Compound	System	Method	Remark	Number of free carriers each dopant contributes to the host bands
MgZnO2 (Pmc21) with Zr on 12.5% of the Mg sites (2.6×10²¹ cm⁻³)	ordered alloy, periodic array of neutral dopants, at the undoped r2SCAN lattice, site symmetry m, no spin-orbit coupling	TASK on r2SCAN geometries	not checked against measurements; the host is distorted throughout the cell; another form is close in energy, and other methods may prefer it; one dopant per cell can't show mixed charge states	0.00
GaN (space group P63mc) doped with 1.2×10²¹ cm⁻³ Sn (2.78% of the N sublattice)	neutral dopants in a periodic supercell, undoped r2SCAN lattice parameters, without SOC	LAK on r2SCAN geometries	not checked against measurements; one dopant per cell can't show mixed charge states	0.00
heavily magnesium-doped 4H-SiC (P6_3mc) with 1.56% carbon-site substitution (7.6×10²⁰ cm⁻³)	supercell with periodic neutral dopants, hexagonal site, 4 nearest-neighbour Si, lattice vectors of the undoped host (r2SCAN), site symmetry m, scalar-relativistic (no SOC)	TASK on r2SCAN geometries	not checked against measurements; another form is close in energy, and other methods may prefer it; one dopant per cell can't show mixed charge states	0.00
InSb (F-43m) with P on 3.12% of the Sb sites (4.5×10²⁰ cm⁻³)	periodic array of neutral dopants, at the undoped r2SCAN+rVV10 lattice, no spin-orbit coupling	LAK on r2SCAN geometries	not checked against measurements	0.00